a-Al₂O₃ with a surface OH coverage of 7.2 per nm², methanethiol adsorbed, 1.11 nm² supercell by transition-state theory on HSE06-D3(BJ)//r²SCAN+rVV10 (remark: not checked against measurements; one patch of a glass that a learned potential made; the slab has a lower form) → Arrhenius activation energy for molecular desorption (250 °C) 0.71 eV, 150 °C rate constant for desorption as the intact molecule, as log10(k/s⁻¹) 8.2, 250 °C rate constant for desorption as the intact molecule, as log10(k/s⁻¹) 9.8, 350 °C rate constant for desorption as the intact molecule, as log10(k/s⁻¹) 10.9, 450 °C rate constant for desorption as the intact molecule, as log10(k/s⁻¹) 11.7